| crystal | symmetry | system | functional | d_min(Sb–Sb) [Å] |
|---|---|---|---|---|
| Ge14Sb2Se19 | P1 | close pair | rVV10 | 2.998 |
| Na8SbSe7 | Cm | middle pair | r²SCAN | 3.094 |
| Ta3W3S6SbTe5 | Cm | intermediate defect pair | r²SCAN+D3(BJ) | 3.851 |
| Ge6Si9Sb | P1 | near pair | r²SCAN | 2.811 |